Computed values

Calculations on an In atom (bonded to 6 O; 2.66 Å from the defect) at interstitial H (charge -1; as a hydroxyl; nearest metals Zn at 2.0 Å, In at 2.4 Å, In at 2.7 Å, In at 2.7 Å and In at 3.0 Å) in amorphous In-Zn-O with In:Zn = 1:1 with r²SCAN (remark: such values missed their lab check, which had only other elements; a learned potential made the glass; metals trap two of the electrons, and in HSE06 such forms are almost never as stable as charge +1) yield a C_Q (e²qQ/h) of ¹¹⁵In of -187 MHz and an EFG asymmetry parameter η of 0.76.
Calculations on an In atom (bonded to 6 O at 2.09 to 2.40 Å) in a-InGaZnO (In:Ga:Zn = 4:2:3) (no defects, quench #5) with HSE06 on r2SCAN geometries (remark: such values missed their lab check, which had only other elements; a learned potential made the glass) yield a C_Q (e²qQ/h) of ¹¹⁵In of 207 MHz.
Calculations on an In atom (bonded to 5 O; 3.69 Å from the defect) at an O vacancy (charge +2; the missing O was bonded to 3 In; nearest metals In at 2.2 Å, In at 2.5 Å, Ga at 2.7 Å, Zn at 2.7 Å and Zn at 2.8 Å) in a-InGaZnO (In:Ga:Zn = 2:1:1) with LAK on r2SCAN geometries (remark: such values missed their lab check, which had only other elements; a learned potential made the glass; includes a lasting rearrangement of the glass) yield a C_Q (e²qQ/h) of ¹¹⁵In of -295 MHz.
Calculations on an In atom (with a share of the trapped electrons; neighbours O at 2.11, 2.21 and 2.39 Å; nearest metal Ga at 2.97 Å; 1.5 Å from the defect) at an O vacancy (charge 0; the missing O was bonded to 1 In, 1 Ga and 2 Zn; nearest metals In at 1.5 Å, Ga at 1.8 Å, Zn at 2.2 Å, Zn at 2.7 Å and Ga at 3.5 Å) in melt-quenched amorphous InGaZnO<sub>4</sub> (quench rate 3 K/ps) with r²SCAN (remark: such values missed their lab check, which had only other elements; a learned potential made the glass; includes a lasting rearrangement of the glass) yield a C_Q (e²qQ/h) of ¹¹⁵In of -471 MHz and an EFG asymmetry parameter η of 0.43.
With LAK on r2SCAN geometries, we obtain for an In atom (bonded to 5 O; 3.68 Å from the defect) at an O vacancy (charge 0; the missing O was bonded to 1 In, 1 Ga and 1 Zn; nearest metals Ga at 1.6 Å, Zn at 1.6 Å, In at 2.0 Å, In at 3.5 Å and Ga at 3.6 Å) in amorphous In-Ga-Zn oxide (In:Ga:Zn = 2:1:2) (remark: such values missed their lab check, which had only other elements; a learned potential made the glass) a C_Q (e²qQ/h) of ¹¹⁵In of -160 MHz.
With r²SCAN, we obtain for an In atom (bonded to 6 O; 3.66 Å from the defect) at an O vacancy holding one H (charge +1; as H on metal; the missing O was bonded to 4 In; nearest metals In at 1.9 Å, In at 2.3 Å, In at 2.3 Å, In at 2.4 Å and In at 3.8 Å) in a-InGaZnO (In:Ga:Zn = 5:1:6) (remark: such values missed their lab check, which had only other elements; a learned potential made the glass; the sign means little, as η is near 1) a C_Q (e²qQ/h) of ¹¹⁵In of 241 MHz and an EFG asymmetry parameter η of 0.99.
Calculations on an In atom (bonded to 6 O at 2.10 to 2.46 Å) in amorphous In-Ga-Zn oxide (In:Ga:Zn = 10:1:1) (defect-free, quenched sample 1) with LAK on r2SCAN geometries (remark: such values missed their lab check, which had only other elements; a learned potential made the glass; the sign means little, as η is near 1) yield a C_Q (e²qQ/h) of ¹¹⁵In of 186 MHz.
Calculations on an In atom (neighbours O at 2.08, 2.20, 2.22, 2.25 and 2.46 Å; H at 1.79 Å; nearest metal Zn at 2.87 Å; 1.79 Å from the defect) at interstitial H (charge -1; as H on metal; nearest metals In at 1.8 Å, Zn at 1.9 Å, Ga at 2.7 Å, In at 2.9 Å and In at 3.3 Å) in a-InGaZnO (In:Ga:Zn = 3:1:1) with r²SCAN (remark: such values missed their lab check, which had only other elements; a learned potential made the glass; usually not the lowest form at this charge) yield a C_Q (e²qQ/h) of ¹¹⁵In of -337 MHz and an EFG asymmetry parameter η of 0.66.
With r²SCAN, we obtain for an In atom (with a share of the trapped electrons; neighbours O at 2.06, 2.11 and 2.41 Å; nearest metal Zn at 2.57 Å; 2.63 Å from the defect) at interstitial H (charge -1; as a hydroxyl; nearest metals Zn at 2.4 Å, Zn at 2.4 Å, In at 2.6 Å, Zn at 2.7 Å and Zn at 2.7 Å) in amorphous In-Ga-Zn oxide (In:Ga:Zn = 1:3:6) (remark: such values missed their lab check, which had only other elements; a learned potential made the glass; metals trap two of the electrons, and in HSE06 such forms are almost never as stable as charge +1) a C_Q (e²qQ/h) of ¹¹⁵In of 437 MHz and an EFG asymmetry parameter η of 0.08.
With r²SCAN, we obtain for an In atom (bonded to 5 O at 2.07 to 2.32 Å) in a-InGaZnO (In:Ga:Zn = 3:1:2) (no defects, quench #3) (remark: such values missed their lab check, which had only other elements; a learned potential made the glass) a C_Q (e²qQ/h) of ¹¹⁵In of -228 MHz and an EFG asymmetry parameter η of 0.25.
With HSE06 on r2SCAN geometries, we obtain for an In atom (bonded to 5 O; 3.24 Å from the defect) at an O vacancy holding one H (charge +1; as H on metal; the missing O was bonded to 4 In; nearest metals In at 2.2 Å, In at 2.2 Å, In at 2.4 Å, In at 2.6 Å and In at 3.6 Å) in In<sub>2</sub>O<sub>3</sub> in the amorphous state (remark: such values missed their lab check, which had only other elements; a learned potential made the glass; includes a lasting rearrangement of the glass) a C_Q (e²qQ/h) of ¹¹⁵In of 213 MHz.
Calculations on an In atom (bonded to 5 O and 1 H; to 6 O without the defect; 1.96 Å from the defect) at an O vacancy holding two H (charge 0; as two H on metals; the missing O was bonded to 3 In and 1 Ga; nearest metals Ga at 1.9 Å, In at 2.2 Å, In at 2.3 Å, In at 2.5 Å and In at 3.4 Å) in amorphous In-Ga oxide (In:Ga = 2:1) with HSE06 on r2SCAN geometries (remark: such values missed their lab check, which had only other elements; a learned potential made the glass) yield a C_Q (e²qQ/h) of ¹¹⁵In of -227 MHz.
With HSE06 on r2SCAN geometries, we obtain for an In atom (bonded to 6 O; to 5 O without the defect; 3.84 Å from the defect) at interstitial H (charge +1; as a hydroxyl; nearest metals Zn at 2.4 Å, Zn at 2.6 Å, In at 2.7 Å, In at 2.7 Å and In at 2.8 Å) in a-InGaZnO (In:Ga:Zn = 2:2:1) (remark: such values missed their lab check, which had only other elements; a learned potential made the glass) a C_Q (e²qQ/h) of ¹¹⁵In of -286 MHz.
With HSE06 on r2SCAN geometries, we obtain for an In atom (bonded to 5 O; to 6 O without the defect; 3.42 Å from the defect) at an O vacancy holding one H (charge +1; as H on metal; the missing O was bonded to 4 In; nearest metals In at 2.1 Å, In at 2.2 Å, In at 2.3 Å, In at 3.0 Å and Ga at 3.3 Å) in amorphous In-Ga-O with In:Ga = 3:1 (remark: such values missed their lab check, which had only other elements; a learned potential made the glass) a C_Q (e²qQ/h) of ¹¹⁵In of 287 MHz.
With HSE06 on r2SCAN geometries, we obtain for an In atom (bonded to 5 O; 2.34 Å from the defect) at an O vacancy (charge +2; the missing O was bonded to 2 In and 1 Zn; nearest metals In at 2.3 Å, In at 2.6 Å, Zn at 2.8 Å, Ga at 2.9 Å and Ga at 3.4 Å) in a-InGaZnO (In:Ga:Zn = 3:2:1) (remark: such values missed their lab check, which had only other elements; a learned potential made the glass) a C_Q (e²qQ/h) of ¹¹⁵In of 224 MHz.
Calculations on an In atom (bonded to 5 O; 3.96 Å from the defect) at an O vacancy (charge +2; the missing O was bonded to 1 In and 2 Ga; nearest metals Ga at 2.1 Å, Ga at 2.3 Å, Ga at 2.5 Å, In at 2.9 Å and Ga at 2.9 Å) in a-InGaZnO (In:Ga:Zn = 1:4:1) with HSE06 on r2SCAN geometries (remark: such values missed their lab check, which had only other elements; a learned potential made the glass) yield a C_Q (e²qQ/h) of ¹¹⁵In of -254 MHz.
Calculations on an In atom (bonded to 7 O at 2.05 to 2.56 Å) in amorphous In-Ga-O with In:Ga = 1:2 (no defects, quench #1) with r2SCAN with semicore states (remark: such values missed their lab check, which had only other elements; a learned potential made the glass; the sign means little, as η is near 1) yield a C_Q (e²qQ/h) of ¹¹⁵In of 160 MHz.
Calculations on an In atom (bonded to 5 O; 3.82 Å from the defect) at an O vacancy (charge +2; the missing O was bonded to 2 In and 2 Zn; nearest metals In at 2.1 Å, Zn at 2.6 Å, Zn at 2.6 Å, In at 2.7 Å and Zn at 3.2 Å) in amorphous In-Zn-O with In:Zn = 1:3 with r²SCAN (remark: such values missed their lab check, which had only other elements; a learned potential made the glass; includes a lasting rearrangement of the glass) yield a C_Q (e²qQ/h) of ¹¹⁵In of 259 MHz and an EFG asymmetry parameter η of 0.65.
Calculations on an In atom (bonded to 6 O; 3.26 Å from the defect) at interstitial H (charge -1; as a hydroxyl; nearest metals Zn at 2.2 Å, In at 2.4 Å, In at 2.6 Å, Ga at 2.7 Å and Zn at 3.2 Å) in a-InGaZnO (In:Ga:Zn = 4:1:1) with HSE06 on r2SCAN geometries (remark: such values missed their lab check, which had only other elements; a learned potential made the glass; the structure isn't a minimum in HSE06; metals trap two of the electrons, and in HSE06 such forms are almost never as stable as charge +1; includes a lasting rearrangement of the glass) yield a C_Q (e²qQ/h) of ¹¹⁵In of 104 MHz.
Calculations on an In atom (bonded to 6 O; 2.74 Å from the defect) at interstitial H (charge +1; as a hydroxyl; nearest metals In at 2.6 Å, In at 2.7 Å, In at 2.7 Å, In at 3.0 Å and Ga at 3.0 Å) in amorphous In-Ga-O with In:Ga = 1:1 with r²SCAN (remark: such values missed their lab check, which had only other elements; a learned potential made the glass; includes a lasting rearrangement of the glass) yield a C_Q (e²qQ/h) of ¹¹⁵In of -179 MHz and an EFG asymmetry parameter η of 0.56.
Calculations on an In atom (bonded to 5 O; 3.59 Å from the defect) at an O vacancy holding one H (charge -1; as H on metal; the missing O was bonded to 3 In and 1 Zn; nearest metals In at 1.9 Å, Zn at 2.3 Å, In at 2.3 Å, In at 2.5 Å and In at 3.7 Å) in a-InGaZnO (In:Ga:Zn = 5:1:3) with HSE06 on r2SCAN geometries (remark: such values missed their lab check, which had only other elements; a learned potential made the glass; it may ionize in a larger cell; metals trap two of the electrons, and in HSE06 such forms are almost never as stable as charge +1) yield a C_Q (e²qQ/h) of ¹¹⁵In of -268 MHz.